{"compound": "LiBO2", "space_group": "P2/c", "method": "r²SCAN+rVV10", "density [g/cm^3]": 2.21, "cohesive energy (E_coh) [eV atom⁻¹]": 5.94, "lab value": "LiBO2 (phase not stated): density = 2.18 g/cm³ (298 K, monoclinic)"}
{"compound": "mohite (Cu2S3Sn)", "method": "r2SCAN", "density [g/cm^3]": 4.74, "cohesive energy (E_coh) [eV atom⁻¹]": 3.74, "electronic DOS g(EF) [per eV per atom]": 0.01, "lab value": "density = 4.708 g/cm³ (monoclinic, X-ray density)"}
{"compound": "cubic MgO4W", "space_group": "F-43m", "method": "r2SCAN", "density [g/cm^3]": 2.88, "energy above the convex hull of competing phases [meV per atom]": 104, "cohesive energy (E_coh) [eV atom⁻¹]": 6.06, "lab value": "MgO4W (P2/c): density = 6.89 g/cm³"}
{"compound": "tetragonal Mg7Ni3Sc2Ti2", "space_group": "P4/mmm", "method": "PBE", "density [g/cm^3]": 3.26, "energy above the convex hull of competing phases [meV per atom]": 26, "cohesive energy (E_coh) [eV atom⁻¹]": 3.29, "electronic DOS g(EF) [per eV per atom]": 0.80}
{"compound": "orthorhombic Ga2ZnZr5", "space_group": "Cmcm", "method": "r2SCAN", "density [g/cm^3]": 6.78, "energy above the convex hull of competing phases [meV per atom]": 48, "cohesive energy (E_coh) [eV atom⁻¹]": 4.88, "electronic DOS g(EF) [per eV per atom]": 1.06}
{"compound": "tetragonal Ca2O4V", "space_group": "I4_1/amd", "method": "r²SCAN+U", "density [g/cm^3]": 3.51, "energy above the convex hull of competing phases [meV per atom]": 131}
{"compound": "trigonal N2Si6V9", "space_group": "P312", "system": "ISPIN = 1", "method": "r2SCAN", "density [g/cm^3]": 5.27, "cohesive energy (E_coh) [eV atom⁻¹]": 5.40, "electronic DOS g(EF) [per eV per atom]": 0.63}
{"compound": "orthorhombic Li2NaO4Ta", "space_group": "Pmn2_1", "method": "r2SCAN", "density [g/cm^3]": 4.69, "energy above the convex hull of competing phases [meV per atom]": 59, "cohesive energy (E_coh) [eV atom⁻¹]": 5.52}
{"compound": "hexagonal AsLuNi", "space_group": "P6_3/mmc", "method": "r2SCAN", "density [g/cm^3]": 9.97, "energy above the convex hull of competing phases [meV per atom]": 32, "cohesive energy (E_coh) [eV atom⁻¹]": 5.05, "electronic DOS g(EF) [per eV per atom]": 0.31}
{"compound": "orthorhombic Ag2GeSe4Sn", "space_group": "I222", "method": "r²SCAN+rVV10", "density [g/cm^3]": 6.11, "energy above the convex hull of competing phases [meV per atom]": 56, "cohesive energy (E_coh) [eV atom⁻¹]": 3.32}
{"compound": "cubic Cs2I6Re", "space_group": "Fm-3m", "method": "r2SCAN", "density [g/cm^3]": 5.12, "energy above the convex hull of competing phases [meV per atom]": -51, "cohesive energy (E_coh) [eV atom⁻¹]": 2.73}
{"compound": "tetragonal AuCsRb4Sn4", "space_group": "I-4", "method": "r2SCAN", "density [g/cm^3]": 4.23, "energy above the convex hull of competing phases [meV per atom]": 28, "cohesive energy (E_coh) [eV atom⁻¹]": 2.34}
{"compound": "tetragonal CaH6Lu2", "space_group": "I4/mmm", "method": "r2SCAN", "density [g/cm^3]": 6.57, "energy above the convex hull of competing phases [meV per atom]": 29, "cohesive energy (E_coh) [eV atom⁻¹]": 3.45, "electronic DOS g(EF) [per eV per atom]": 0.21}
{"compound": "SrB6O4N4", "space_group": "C2", "method": "r2SCAN", "density [g/cm^3]": 2.85, "cohesive energy (E_coh) [eV atom⁻¹]": 6.71}
{"compound": "cubic InO3P", "space_group": "P-43m", "method": "PBE", "density [g/cm^3]": 2.19, "energy above the convex hull of competing phases [meV per atom]": 131, "cohesive energy (E_coh) [eV atom⁻¹]": 4.73}
{"compound": "rhombohedral Co2Cs2O5", "space_group": "R-3m", "method": "r²SCAN+U", "density [g/cm^3]": 4.51}